DFT results

DFT (PBEsol) run on ordered Cd0.25Hg0.25Zn0.5SnSb2 (C2, no. 5) finished: calculated E_gap = 0.00 eV
r2SCAN+D3(BJ) run on 2Ha-tantalum diselenide, point defect Sn_Ta, site fraction 1/8 (remark: doubtful: the cell's symmetry or starting geometry may have kept it from a lower structure) finished: energy of substitution = 3.39 eV
HSE06 hybrid DFT run on germanium monoxide (Pmn21, no. 31) (remark: doubtful: it includes the strain energy of another functional's geometry) finished: ΔEf = -1.09 eV per atom; vs lab value: GeO (phase not stated): formation enthalpy -255.4 kJ/mol (298 K)
SCAN+rVV10 run on Mg2CaS3 (Immm, no. 71), point defect V_Mg^{×}, 30-atom cell, chemical potentials of the pure elements (remark: doubtful: it includes the strain energy of another functional's geometry) finished: formation enthalpy = 6.11 eV
HSE06 hybrid DFT run on LaIr3Pt2 (P6/mmm), neutral Ir-on-Pt antisite, 36-atom cell finished: DOS within ~0.4 eV of EF = 0.572 states/eV per atom
DFT (PBEsol) run on AgCu5 (Amm2), (110) surface, 6.7 Å film finished: vacuum work function = 4.42 eV
r2SCAN+rVV10 run on Ni6Y2B(111) slab (Fm-3m, no. 225), t_film = 8.9 Å finished: surface energy = 1.65 J m-2
DFT-LDA run on Ga4Se3S (Pmn21), neutral Se-on-S antisite, 32-atom cell finished: calculated widest band gap in the vicinity of the Fermi level = 0.885 eV, calculated energy gap between occupied and unoccupied states = 0.885 eV
DFT (PBEsol) run on Y7RuO12 (P1), close pair (remark: doubtful: the cells may differ in a second way, such as a distortion that only some of them made, so their differences needn't come from the stated change) finished: E_int of the pair (< 0 for attraction) = -0.172 eV
DFT (PBEsol) run on Mg5In2Sn2, (001) film, about 12 Å thick (on the ordered crystal's own axes) finished: vacuum work function = 3.71 eV
HSE06 hybrid DFT run on GeSi3C (R3m, no. 160), point defect Al_Si (site 3 of 6), site fraction 1/18 finished: DOS within ~0.4 eV of EF = 0.075 states/eV per atom
vdW-DF3-opt2 run on gallium niobate(110) slab (I41md, no. 109), t_film = 7.0 Å finished: E_vac − E_VBM = 8.06 eV
mBEEF run on YIr4Ga6, (001) film, about 9 Å thick (on the ordered crystal's own axes) finished: vacuum work function = 4.81 eV
DFT (PBEsol) run on SnPd6Mg5 (P2/m, no. 10) finished: V/N = 15.9 Å3/atom
DFT (PBEsol) run on SnPd5Ge (P4/mmm, no. 123), point defect Sn_Pd^{×} (12-fold site), 28 atoms per supercell finished: DOS within ~0.4 eV of EF = 0.327 states/eV per atom
HSE06 hybrid DFT run on Ni3Sr2 (Immm, no. 71) (remark: doubtful: it includes the strain energy of another functional's geometry) finished: ΔEf = 0.09 eV per atom